Calculated properties

Compound  Case  Functional  Remark  Result
aqueous cleavage of the Si-Sb bond of SiH2(OH)-SbH2 (a cluster model of antimony-doped silicon) by HF with H3O⁺  associative mechanism, 3 additional explicit waters, preformed etchant complex at 1 mol/L  PBE0-D3(BJ)/SMD//B3LYP-D4  this method missed its lab check; the change with temperature is unreliable  log10 of the reaction rate per bond in 1/s from the Eyring equation at 80 °C with the preassociated etchant complex at 1 M -0.3
H₃PO₄-assisted hydrolysis of the Si–O bond in the SiO₂ cluster model Si(OH)₃-OSiH₃ in aqueous solution  1 M etchant, 3 more waters treated explicitly, associative channel  ωB97M-V/C-PCM//B3LYP-D4  this method missed its lab check  lg(k/s⁻¹) per bond from Eyring theory at 25 °C and c(etchant) = 1 mol/L -2.2